First-principles data

We ran r²SCAN on an O vacancy–NH complex near the amorphous SiO2/amorphous InGaZnO4 interface (model 2) (2.3 angstroms inside the InGaZnO4 (amorphous) from interface 1) (remark: one site in one model; shallow levels aren't counted; the passivant doesn't stay bonded at the defect; includes a wider rearrangement of the stack) and found that its stable charge with the Fermi level at the VBM of amorphous InGaZnO4 is 4 e and its stable charge with the Fermi level at the CBM of amorphous InGaZnO4 is 0.00 e.
We ran HSE06 on an O vacancy with added N near the interface of amorphous Al2O3 on amorphous InGaZnO4 (0.6 Å into the amorphous Al2O3 from interface 1) (remark: one site in one model; shallow levels aren't counted; includes a wider rearrangement of the stack) and found that its stable charge with the Fermi level at the VBM of amorphous InGaZnO4 is 3 e and its stable charge with the Fermi level at the CBM of amorphous InGaZnO4 is -1 e.
When missing O atom with 2 F atoms added, near the boundary of amorphous HfO2 on amorphous InGaZnO4 (0.0 angstroms inside the HfO2 (amorphous) from interface 1) is calculated with HISS (remark: one site in one model; shallow levels aren't counted; includes a wider rearrangement of the stack), the stable charge with the Fermi level at the VBM of amorphous InGaZnO4 is 2 e and the stable charge with the Fermi level at the CBM of amorphous InGaZnO4 is 0.00 e.